With r2SCAN meta-GGA, we obtain for NaBiCr2O8 [I-4m2] a computed spin-orbit-corrected direct band-gap energy of 2.57 eV.
Calculations on Ni3RuPt [P-1] with r2SCAN meta-GGA yield a magnetic polarization J of 0.65 T and a spin polarization P at the Fermi energy of -20 %.
With r2SCAN meta-GGA, we obtain for Lu2CrH6 [Fm-3m] an electron occupation of the 5d subshell per lutetium atom of 2.0, an occupied Lu 5d band center relative to the valence band maximum of -3.74 eV, an electron occupation of the 4f subshell per lutetium atom of 14, an occupied Lu 4f band center relative to the valence band maximum of -4.62 eV, an electron occupation of the 3d subshell per chromium atom of 5.7 and an occupied Cr 3d band center relative to the valence band maximum of -0.93 eV.
Calculations on ordered Zr0.8Ti0.2In [P4/mmm] with r2SCAN meta-GGA yield a net magnetic moment μ of 0.00 μB per atom.
Calculations on C28H24Cl2CuN16O8 [P-1] with r²SCAN+rVV10 yield a magnetic polarization J of 0.015 T.
With r2SCAN meta-GGA, we obtain for CaNbN2 [R-3m] a magnitude of the Nb quadrupole coupling constant of 20.4 MHz, a highest ν_NQR(Nb) of 3.40 MHz, a principal component of the electric field gradient at the nitrogen site of -0.63 ×10²¹ V/m², an EFG asymmetry parameter η at the N site of 0.00, a magnitude of the N quadrupole coupling constant of 0.309 MHz and a highest ν_NQR(N) of 0.232 MHz.
Calculations on NaPtF5 [C2/c] with r2SCAN meta-GGA yield an electron effective mass along c of 0.53 m_e.
With r2SCAN meta-GGA, we obtain for PdAuGe2 [P2_1/m] a volume-specific absorption cross-section σ_abs/V of a small sphere in H₂O (400–700 nm) of 14 μm²/μm³ and a volume-specific absorption cross-section σ_abs/V of a small sphere in H₂O (700–1350 nm) of 3.5 μm²/μm³.
Calculations on RbAgMn2Br6 [C2/c] with r²SCAN+U+rVV10 yield an E_f of -1.16 eV/atom.
With r2SCAN meta-GGA, we obtain for LaNbNi2Sn2 [Pmn21] an electron occupation of the 5d subshell per lanthanum atom of 2.4, an occupied La 5d band center relative to the valence band maximum of -2.04 eV, an electron occupation of the 4f subshell per lanthanum atom of 0.2, an occupied La 4f band center relative to the valence band maximum of -1.54 eV, an electron occupation of the 4d subshell per niobium atom of 4.2 and an occupied Nb 4d band center relative to the valence band maximum of -2.24 eV.
Calculations on Sr2Sn3 [P4/mbm] with r2SCAN meta-GGA yield an electron occupation of the 5s subshell per tin atom of 1.6, an E_F-referenced center of mass of the occupied Sn 5s partial DOS of -6.95 eV, an electron occupation of the 5p subshell per tin atom of 3.2 and an E_F-referenced center of mass of the occupied Sn 5p partial DOS of -1.95 eV.
Calculations on Ti5MoBi2 [I4/mmm] with r2SCAN meta-GGA yield a λ at the reflectance dip of 480 nm and a reflectance R(λ_dip) of 51 %.